bixbyite In2O3, nearest-neighbor Ti_In–O_i pair, charge +2, spin 1/2, on the In site with 6 O at a mean 2.19 Å, about C1 symmetry, nucleus: In with 6 O at 2.13 to 2.24 Å, 4.94 Å from the atom with the most spin | PBEsol on HSE06 geometries (remark: the sign means little, as η is near 1) | quadrupole coupling eQVzz/h of ¹¹⁵In: 89.3 MHz